Simulation summary

crystal	symmetry	system	theory	remark	result
grain-boundary Pb in bcc Mo, S3 (112)[1-10] symmetric tilt boundary	-	A = 0.73 nm² per solute	r2SCAN	only its sign was checked against measurements	solute-induced change in the work of separation per solute atom in the Rice-Wang model, lowest-energy site on either fracture surface (negative = embrittling) -3.37 eV; ΔW<sub>sep</sub> (solute at its lowest-energy fracture-surface site) -0.74 J m⁻²
a 6-atom Bi cluster on bare rutile TiO2(110)	-	unreacted with the surface	r²SCAN+rVV10	this method missed its lab check; depends on the slab's thickness; the flat form isn't level	relative energy of the upright or heaped isomer with respect to the flat-lying isomer -1.19 eV
amorphous In-Ga-Zn oxide (In:Ga:Zn = 4:1:1)	-	O atom (bonded to 1 In, 1 Ga and 2 Zn at 1.83 to 2.37 Å), defect-free, quenched sample 5	r²SCAN with semicore states	such values missed their lab check; a learned potential made the glass	¹⁷O QCC (C_Q) 3.51 MHz
Hf at the coincidence interface of Ru(0001) with β-Si<sub>3</sub>N<sub>4</sub>(0001)	-	preferred interstitial site, one solute in every 1.58 nm², 25:3 surface cells coincident, 30° twist, Si<sub>3</sub>N<sub>4</sub> lattice strained by 2.6% and 2.6%	r2SCAN	not checked against measurements; an idealized interface, with no sites tried inside the Si3N4	segregation energy from substitutional solution in bulk ruthenium (negative when the solute is bound) -1.87 eV
a free-standing (111) film of 10 cation layers cut from polar orthorhombic (Pca21) Hf0.5Zr0.5O2	-	polar axis c, Hf and Zr in alternate planes, with 1 × (F⁻ added on the positive face and O replaced by F on the negative face) per 45 Å² cell	r²SCAN+rVV10	not checked against measurements	average Bader charge per cation in cation layer 7 from the P+ surface 2.67 e; average Bader charge per cation in cation layer 8 from the P+ surface 2.67 e; average Bader charge per cation in cation layer 9 from the P+ surface 2.68 e; average Bader charge per cation in cation layer 10 from the P+ surface 2.66 e
the reaction Al(C2H5)Cl2* → AlCl2* + C2H5* on Al/Cu-terminated η2-CuAl(001) (axes b < c < a)	-	-	harmonic transition-state theory on rev-vdW-DF2	this method missed its lab check on barriers	log10 of the forward rate coefficient in s⁻¹ at 200 °C 6.0; log10 of the forward rate coefficient in s⁻¹ at 300 °C 7.2; log10 of the forward rate coefficient in s⁻¹ at 400 °C 7.9; base-10 logarithm of the per-site reverse rate constant in s⁻¹ at 300 °C and unit coverages 9.0; base-10 logarithm of the reactive sticking coefficient at 300 °C 0.0
Zn replacing Al near the interface of an amorphous Al<sub>2</sub>O<sub>3</sub> layer on amorphous InGa<sub>3</sub>Zn<sub>2</sub>O<sub>8</sub>	-	at a depth of 5.2 Å in amorphous Al<sub>2</sub>O<sub>3</sub> from interface 1, 6-fold coordinated by O	HISS	one site in one model; the same calculation in HSE06 missed its lab check	E(0/-1) − E<sub>V</sub>, with E<sub>V</sub> of amorphous InGa<sub>3</sub>Zn<sub>2</sub>O<sub>8</sub> 1.90 eV
4H-SiC	P63mc	Fe on C's site, 4H polytype, quasi-cubic (k) C site, charge +1, 1 unpaired electron, Fe relaxed off the site, like an interstitial beside a vacancy, no free-carrier scattering, 1e20 defects/cm³, averaged over directions	PBEsol (partly with r²SCAN force constants) + T-matrix and Boltzmann transport	the same calculation in r2SCAN missed its lab check on dopants that give free carriers; the defect's scattering is probably a little low; leaves out scattering by the defect's spin or reorientation; may not be converged in the phonon mesh; from a small supercell, whose images affect the defect strongly	κ<sub>L</sub> at 200 K 181 W/(m K); κ<sub>L</sub> at 400 K 93.4 W/(m K); κ<sub>L</sub> at 600 K 68.1 W/(m K)
β-Si3N4	P63/m	interstitial Au, charge +1, no free-carrier scattering, 1e20 defects/cm³, averaged over directions	HSE06 (partly with r²SCAN force constants) + T-matrix and Boltzmann transport	the same calculation in r2SCAN missed its lab check on dopants that give free carriers; the defect's scattering is probably a little low; this method makes the pure crystal's conductivity far too high	κ<sub>L</sub> at 200 K 163 W/(m K); κ<sub>L</sub> at 400 K 88.9 W/(m K); κ<sub>L</sub> at 600 K 59.4 W/(m K)
OsSi	Pm-3m	free-standing 0.42 nm thick (111) film, 5 atomic layers, both faces Si-terminated, 300 K, current along [10-1]	r2SCAN	not checked against measurements	ballistic conductance per unit width at E − E<sub>F</sub> = -0.2 eV 3.24 G₀/nm; ballistic conductance per unit width at E − E<sub>F</sub> = -0.1 eV 3.63 G₀/nm; ballistic conductance per unit width at E − E<sub>F</sub> = +0.1 eV 3.94 G₀/nm; ballistic conductance per unit width at E − E<sub>F</sub> = +0.2 eV 3.42 G₀/nm
the gas-phase dissociative ionization e⁻ + SiEt(OMe)3 → SiEt(OMe)2⁺ + OCH3 + 2 e⁻	-	-	CCSD(T)//ωB97X-D3(BJ)	not checked against measurements	0 K thermochemical threshold energy 11.18 eV
MgZnO2	Pmc21	Rh on Mg's site, an ordered alloy	r²SCAN with HSE06 band edges	less sure for a partly filled d or f shell; an unsure finite-size correction; the host's gap may be too narrow	(3+/2+) triple donor level above the valence band 0.59 eV; (3+/2+) triple donor level below the conduction band 3.27 eV
ZrN (zirconium nitride)	Fm-3m	osmium on the nitrogen site (OsN), chemical potentials bounded by the elemental phases or spontaneous vacancy formation, competing compounds not considered	optB86b-vdW on r²SCAN geometries	not checked against measurements	defect formation energy of dissolved Os, Zr-rich chemical potentials, bulk Os reference 4.63 eV; defect formation energy of dissolved Os, N-rich chemical potentials, bulk Os reference 7.45 eV
cubic scandia	Ia-3	nitrogen–nitrogen complex (NO–NO), most stable geometry for each charge state	DD-r²SCAN	not checked against measurements	defect relaxation volume in charge state +2 at E<sub>F</sub> = E<sub>VBM</sub> 6.4 Å^3; relaxation volume in charge state +2 with the Fermi level at the conduction band minimum 9.0 Å^3
Si in-diffusion at θ-CuAl<sub>2</sub>(001) (Al termination)	-	Si at 1.4 atoms/nm², initial state the most stable surface site, final state the most stable site 2.15–5 Å beneath the surface	rev-vdW-DF2	not checked against measurements; rough, as the saddle is mainly a motion of other atoms; the saddle leads to a state with a displaced host atom	zero-point energy correction to the barrier -0.01 eV; rate prefactor ν at 300 °C 3.5e+12 s⁻¹
bare MgO(100)	-	Si atom (bonded to 3 H and N, and to O of the surface) of intact adsorbed SiH3(NMe2), coverage 0.71 per nm²	PBEsol ΔSCF on r²SCAN+rVV10 geometries	its lab check passed, but had no case like this	Si 2p3/2 binding energy (referenced to the vacuum level of the adsorbate-free surface, calibrated to one measured line) 105.26 eV
one Cu atom adsorbed on two Au monolayers grown pseudomorphically on Ru(0001)	-	-	RPBE	not checked against measurements; the adatom is metastable, as it's lower once it enters or rearranges the surface; the added element's arrangement is assumed	adatom–surface atom exchange barrier, E<sub>ex</sub> 0.678 eV
W/V(110), single adatom at a close-packed step	-	-	r²SCAN+rVV10	the adatom is metastable, as it's lower once it enters or rearranges the surface	ΔE(terrace → step foot) -0.810 eV
unbroken Si-O bond near the Si<sub>4</sub>O<sub>5</sub>N<sub>2</sub>-on-Si(001) interface	-	1.4 Å into the amorphous Si4O5N2 from interface 1, total charge 0, reaction: among the atoms of Si-O + H2O, a step that breaks O-H and forms Si-O and O-H	RPBE	one path at one site in one model; not checked against measurements	energy of reaction (final minus initial state) 1.34 eV
iodine-doped 2H-MoTe<sub>2</sub> (P63/mmc) at a doping level of 5.4×10²⁰ atoms/cm³ (2.08% Te-site substitution)	-	bulk layered structure, periodically repeated neutral impurities, r2SCAN+rVV10 lattice of the pure host, spin-orbit coupling not included	r²SCAN on r²SCAN+rVV10 geometries	the same calculation in HSE06 missed its lab check	electron optical mass parallel to c for the rigid-band host at equal carrier concentration 0.577 mₑ; optical effective mass normal to c of the undoped host at the same electron density in the rigid-band approximation 0.618 mₑ
monoclinic zirconium dioxide	P2<sub>1</sub>/c	silicon–titanium complex (SiZr–TiZr), charge -1, spin 1/2, about C1 symmetry, nucleus: Zr with 7 O at 2.07 to 2.25 Å, 3.37 Å from the atom with the most spin	PBEsol on HSE06 geometries	hardly checked against measurements for such a metal; the isotropic part lacks core polarization	Zr-91 spin-dipolar hyperfine constant A<sub>dip</sub> (A∥ = A<sub>iso</sub> + 2A_dip) 0.29 MHz
GaAlSb<sub>2</sub>	P-4m2	ruthenium on the aluminum site (RuAl), atomically ordered alloy	r²SCAN+rVV10 with HSE06 band edges	spin-orbit coupling matters here, and is left out; less sure for a partly filled d or f shell	(+/0) donor level above the valence band 0.57 eV; donor ionization energy (+/0) 0.52 eV; acceptor ionization energy (0/-) 0.88 eV; (0/-) acceptor level below the conduction band 0.21 eV
amorphous In-Ga-Zn oxide (In:Ga:Zn = 1:1:2)	-	O atom (bonded to 2 Ga and 1 Zn; 2.86 Å from the defect) at interstitial H (charge -1; as H on metal; nearest metals Ga at 1.7 Å, Zn at 1.8 Å, Zn at 2.3 Å, Ga at 2.4 Å and Ga at 3.5 Å)	r2SCAN	not checked against measurements; a learned potential made the glass; usually not the lowest form at this charge; without the cell's charged background, about 0.2 eV higher per unit of positive charge; with the core hole its sign may differ	O 1s BE shift (initial state only) vs. mean O BE of the defect-free film 0.03 eV; initial-state O 1s core-level binding energy shift relative to the same atom in the defect-free structure -0.03 eV
cubic yttria	Ia-3	zinc on the yttrium site (ZnY), charge 0, spin 1/2, on the Y site with 6 O at a mean 2.28 Å, about C1 symmetry, nucleus: O with 1 Zn at 2.21 Å and 3 Y at 2.29 to 2.33 Å, 2.95 Å from the atom with the most spin	r²SCAN on HSE06 geometries	a lower, rearranged state exists; in a test radical the isotropic part was over 25% off the all-electron value	a<sub>iso</sub>(¹⁷O) -8.50 MHz; ¹⁷O anisotropic hfi parameter (A∥ − a)/2 -9.84 MHz